DFT results

## Ti₂Pt₂InSb (I-42d, No. 122), (001) in-plane biaxial strain of +2.4%, no out-of-plane cell relaxation
r2SCAN meta-GGA results
remark: doubtful
electron effective mass m*: 0.81 m₀

## C₂H₈ClN (C2/m, No. 12)
N12 results
electron effective mass m*: 1.02 m₀

## C₄H₅BrClN₃ (P-1, No. 2), external pressure of 1 GPa
DFT-LDA results
remark: doubtful
electron effective mass m*: 3.76 m₀

## Sr3V2O8 (R-3m), +3% biaxial strain in the (0001) plane, other dimensions held
r2SCAN meta-GGA results
electron effective mass m*: 2.23 m₀

## Ga₂Al₄P₅As (Cm, No. 8), biaxial ε_∥ = +2%, (001) plane
DFT-LDA results
electron effective mass m*: 0.36 m₀

## Na₂AgTlF₆ (R3, No. 146), external pressure of 2.5 GPa
DFT (PBEsol) results
electron effective mass m*: 0.56 m₀

## Sb₂Si₃S₉ (P6₃/m, No. 176), biaxial ε_∥ = -1%, (0001) plane
rev-vdW-DF2 results
electron effective mass m*: 0.82 m₀

## SrPbW₂O₈ (I-4, No. 82)
TPSS results
electron effective mass m*: 1.47 m₀

## K2NaP (P63/mmc)
HSE06 hybrid DFT results
electron effective mass m*: 0.17 m₀

## Ag3AsS4 (Pmn21), at 1 GPa
DFT (PBEsol) results
electron effective mass m*: 0.09 m₀

## MgNb₂O₆ (P-31m, No. 162), at the lattice parameters of MgV₂O₆
r2SCAN meta-GGA results
remark: doubtful
electron effective mass m*: 1.43 m₀

## Kr (Fm-3m, No. 225)
SCAN results
electron effective mass m*: 0.52 m₀
experimental value: Kr (solid, Fm-3m): electron mass = 0.5 m_e (from Wannier series of methyl iodide impurity, impurity absorption spectra)

## ordered YAgSe₀.₇₅S₀.₂₅Te (Pm, No. 6), under +1.8% shear between [001] and [010]
r2SCAN meta-GGA results
remark: doubtful
electron effective mass m*: 0.57 m₀

## CaIrO3-type MgGeO₃
LAK results
electron effective mass m*: 0.31 m₀

## Sr2NCl (Fd-3m)
HSE06 hybrid DFT results
electron effective mass m*: 0.46 m₀

## ScNbO₄ (P-4m2, No. 115)
DFT (PBEsol) results
remark: doubtful
electron effective mass m*: 0.60 m₀

## CaSn₂S₃ (I4/mmm, No. 139)
WC results
remark: doubtful: the gap is so narrow that the bands may be inverted
electron effective mass m*: 0.08 m₀

## Ag₃InP₂O₈ (C2/m, No. 12), biaxial ε_∥ = +3%, (001) plane
DFT (PBEsol) results
electron effective mass m*: 0.43 m₀

## PbS (Cmcm, No. 63), external pressure of 8 GPa
rev-vdW-DF2 results
electron effective mass m*: 0.14 m₀
experimental value: PbS (Fm-3m): electron mass = 0.16 m_e (300 K, n-type, 1-17e17 cm-3, apparent Faraday mass assuming spherical energy surfaces, Faraday rotation)

## ordered Mg₀.₆Hg₀.₄S₀.₆Te₀.₄ (I-4m2, No. 119)
r2SCAN meta-GGA results
electron effective mass m*: 0.15 m₀

## chalcopyrite AgGaSe₂ (I-42d, No. 122), under +0.75% shear between [110] and [001]
HSE06 hybrid DFT results
electron effective mass m*: 0.12 m₀

## SeO₂ (P2₁2₁2₁, No. 19)
HSE06+D3 results
remark: doubtful
electron effective mass m*: 1.24 m₀

## ordered AlP₀.₄As₀.₂Sb₀.₄ (Cc, No. 9)
DFT (PBEsol) results
remark: doubtful: it relaxed to a cell whose proportions differ from the given one's by over 8%
electron effective mass m*: 0.31 m₀

## Sr2SnO4 (P21/c)
optB88-vdW results
electron effective mass m*: 0.40 m₀